According to DFT-r2SCAN, orthorhombic Ca2Si (for T = 600 K) has a frequency below which heat is carried in 100 nm grains (50%) of 72 cm-1 and a frequency below which heat is carried in 100 nm grains (90%) of 197 cm-1. At the DFT-r2SCAN level, CuFe2Rh3S8 (R3m) (at 600 K) shows a lattice thermal conductivity of 4.5 W/(m K), an isotopically pure lattice thermal conductivity of 4.5 W/(m K), a lattice thermal conductivity in 100 nm grains of 2.7 W/(m K), a lattice thermal diffusivity of 1.9 mm²/s, an isochoric heat capacity of 2.35 MJ/(m³ K) and a heat capacity weighted anharmonic linewidth percent of frequency of 2.2. According to DFT-r2SCAN, rhombohedral In2O3 has a rms displacement along one axis (O, 0 K) of 5.4 pm, a rms displacement along one axis (O, 300 K) of 7.5 pm, a rms displacement along one axis (In, 0 K) of 3.2 pm and a rms displacement along one axis (In, 300 K) of 6.4 pm. At the r²SCAN and r²SCAN+rVV10 level, the lead telluride PbTe2 (Pa-3) shows a highest polar longitudinal frequency of 106 cm-1. At the r²SCAN+rVV10 level, the barium palladium telluride BaPdTe (P6_3/mmc) (remark: without LO-TO splitting) shows a highest zone-center phonon frequency of 143 cm⁻¹. At the DFT-r2SCAN level, the copper 2p core state in yttrium copper silicide YCuSi (P6_3/mmc) (reference: copper, in space group 225) shows a binding energy from the Fermi level of 933.43 eV, a binding energy shift of 0.73 eV, an initial state part of the shift of 0.80 eV and a screening part of the shift of -0.06 eV. According to HSE06 with spin–orbit coupling, InMo3Se3 (P63/m) has a undoped conductivity over relaxation time (300 K) of 64 ×10¹⁸ per Ω m s, a undoped conductivity over relaxation time (600 K) of 73 ×10¹⁸ per Ω m s and a undoped conductivity over relaxation time (900 K) of 74 ×10¹⁸ per Ω m s. According to DFT-r2SCAN, ZnPdTeO6 (P-31c) has a highest polar longitudinal frequency of 694 cm-1. According to DFT-r2SCAN, CuAl2AsSe2 (I-4m2) (at 300 K) has a frequency below which heat is carried in 100 nm grains (50%) of 73 cm-1 and a frequency below which heat is carried in 100 nm grains (90%) of 148 cm-1. At the DFT-r2SCAN level, spinel HgIn2S4 shows a rms displacement along one axis at 298 K (Hg) of 0.139 Å, a rms displacement along one axis at 298 K (In) of 0.114 Å and a rms displacement along one axis at 298 K (S) of 0.102 Å. At the DFT-r2SCAN level, Ca5N2S2 (C2/m) (for T = 300 K) shows a lattice thermal conductivity within one 100 nm grain (a) of 2.8 W/(m K), a lattice thermal conductivity within one 100 nm grain (b) of 3.2 W/(m K) and a lattice thermal conductivity within one 100 nm grain (c) of 2.6 W/(m K). According to HSE06 with spin–orbit coupling, the strontium nickel carbide SrNiC2 (Amm2) has a undoped conductivity over relaxation time (c, 300 K) of 0.00013 ×10¹⁸ per Ω m s, a undoped conductivity over relaxation time (c, 600 K) of 0.050 ×10¹⁸ per Ω m s and a undoped conductivity over relaxation time (c, 900 K) of 0.48 ×10¹⁸ per Ω m s.